Simulation summary

rhombohedral Sr4Pt2Ag in R-3m
functional: r2SCAN
interband ε2 (3 eV): 8.1
interband ε2 (5 eV): 4.1

K3PrDy2Te6 in C2/m
functional: r2SCAN+rVV10
hole mass (along a): 0.38 m_e
hole mass (along b): 0.39 m_e
hole mass (normal to the ab plane): 2.1 m_e